Calculated properties

According to r²SCAN+rVV10, a surface W atom (bonded to O and 10 W, and to O and Ru of the adsorbate; 1.2 Å below the adsorbate-free surface's top heavy atom) beside reacted RuO4 (split into O2Ru (on W) and 2 × O (on W)) on W(110), with half a layer of O in threefold hollows (2×1) (coverage 0.88 per nm²) (remark: other products may be lower) has a tungsten–oxygen bond length of 2.08 Å, a minimum bond distance r_min(W–W) of 2.61 Å, a length of the longest tungsten–tungsten bond of 3.57 Å, a bond length between surface W and adsorbate O of 2.08 Å and a bond length between surface W and adsorbate Ru of 2.36 Å.